Computed values

Formula  Case  Method  Remark  Result
a 2-atom Mg cluster on bare NiSi(010), in the setting Pnma, whose b is the shortest axis  lowest form found, unreacted with the surface  r²SCAN+rVV10  this method missed its lab check; the thin slab distorts; the surface is metastable, as it has a lower form  −E_form per atom of the adsorbed cluster, relative to isolated adatoms (positive = stable) -0.03 eV; binding energy of one atom to the rest of the adsorbed cluster, relative to an isolated adatom (positive if bound) -0.05 eV; per-atom energy with the bulk metal as zero -0.85 eV; average binding energy per atom of the supported cluster, free-atom reference (positive = bound) 2.67 eV
2-atom Mn cluster on the bare InP(110) surface  most stable structure located, not reacted with the substrate  HSE06+D3(BJ)//r²SCAN+rVV10  the same calculation in r2SCAN+rVV10 missed its lab check; an atom lies within the surface; the intact adatom is only metastable; a much lower form may have been missed; rests on an intact structure that is metastable against reacting with the surface; the heaped form may be barely stable, or a saddle  −E_form per atom of the adsorbed cluster, relative to isolated adatoms (positive = stable) -0.05 eV; binding energy of one atom to the rest of the adsorbed cluster, relative to an isolated adatom (positive if bound) -0.11 eV